With DFT-r2SCAN, we obtain for Pb8STe7 (P-1, No. 2) a lattice constant a of 4.573 Å, a lattice constant b of 7.914 Å and a lattice constant c of 15.82 Å.
With DFT-r2SCAN, we obtain for CuAl2-type CuIn2 (I4/mcm) a lattice constant a of 6.624 Å, a lattice constant c of 5.344 Å, a density of 8.306 g/cm³, a mean distance to the nearest neighbour of 2.770 Å and a mean distance from Cu to its 10 nearest neighbours of 2.789 Å.
With DFT-PBEsol, we obtain for Er substituting for Lu in zircon-type LuVO4 (I41/amd) (1 in 6) a lattice constant a of 7.019 Å, a lattice constant c of 6.180 Å, a mean distance from the doped site to its 8 nearest neighbours of 2.332 Å and a change in volume per atom of 0.421 %.
Calculations on CrIr2Rh (Ama2, No. 40) with DFT-r2SCAN yield a lattice constant a of 4.308 Å, a lattice constant b of 9.383 Å and a lattice constant c of 5.407 Å.
With DFT-r2SCAN, we obtain for a Pt(Au) center in Nb6RhAu (Pm-3, No. 200) (substituted fraction x = 1/4) a lattice constant a of 5.177 Å, a mean distance from the doped site to its 12 nearest neighbours of 2.886 Å and a change in volume per atom of -0.313 %.
Calculations on a sheet of Mn2CoO6 with DFT-HSE06 yield a lattice constant a of 2.834 Å, a lattice constant b of 14.66 Å and a height between the outermost atoms of 1.879 Å.
Experiment gives CeRh2Ge2 (I4/mmm) a = 4.16, c = 10.438 Å (CeAl2Ga2 type). Calculations on CeRh2Ge2 (I4/mmm, No. 139) with DFT-PBEsol yield a lattice constant a of 4.107 Å, a lattice constant c of 10.36 Å, a density of 9.332 g/cm³, a mean distance to the nearest neighbour of 2.589 Å and a shortest distance between two atoms of 2.445 Å.
Calculations on Ca2MnSnSe4 (P2/m, No. 10) with DFT-HSE06 yield a lattice constant a of 7.176 Å, a lattice constant b of 4.145 Å and a lattice constant c of 7.215 Å.
With DFT-r2SCAN, we obtain for Ba2GeO2Te2 (P21/m) a lattice constant a of 7.175 Å, a lattice constant b of 6.491 Å and a lattice constant c of 8.331 Å.
Calculations on ZrVSi2O7 (C2) with DFT-r2SCAN yield a lattice constant a of 6.547 Å, a lattice constant b of 8.508 Å and a lattice constant c of 4.730 Å.
With DFT-r2SCAN, we obtain for a Pt(Ir) center (4-fold site) in Mg2TiIr5B2 (P4/mbm, No. 127) (substituted fraction x = 1/20) a lattice constant a of 9.468 Å, a lattice constant c of 2.947 Å, a mean distance from the doped site to its 4 nearest neighbours of 2.262 Å and a change in volume per atom of 0.237 %.
Calculations on Y5Co2Cu (Fmmm, No. 69) with DFT-r2SCAN yield a lattice constant a of 10.32 Å, a lattice constant b of 10.32 Å and a lattice constant c of 13.86 Å.